Calculated properties

compound	symmetry	method	result
Ti4Co	No. 72	MACE-MPA-0 (machine-learned potential)	Voigt–Reuss–Hill shear modulus 26.83 GPa; aggregate Young's modulus Y (VRH) 74.39 GPa; isotropic Poisson ratio (VRH) 0.386; longitudinal wave speed c_L in a polycrystal 5.183 km/s; v_t (polycrystal) 2.232 km/s; Debye temperature Θ_D from the average sound velocity 301.5 K
NaBi2S3F	No. 11	PET-MAD-S 1.6 (machine-learned potential)	Voigt–Reuss–Hill shear modulus 18.50 GPa; aggregate Young's modulus Y (VRH) 47.48 GPa; isotropic Poisson ratio (VRH) 0.283; longitudinal wave speed c_L in a polycrystal 3.278 km/s; v_t (polycrystal) 1.802 km/s; Debye temperature Θ_D from the average sound velocity 209.8 K
BiInSe2	No. 166	GGA-PBEsol	Voigt–Reuss–Hill shear modulus 22.52 GPa; aggregate Young's modulus Y (VRH) 57.42 GPa; c11 77.65 GPa; c12 24.08 GPa; c13 33.56 GPa; c33 49.61 GPa
FrKCuAuTe2	No. 156	PET-MAD-S 1.6 (machine-learned potential)	Voigt–Reuss–Hill shear modulus 14.62 GPa; aggregate Young's modulus Y (VRH) 37.47 GPa; c11 68.88 GPa; c12 32.50 GPa; c13 13.66 GPa; c33 30.41 GPa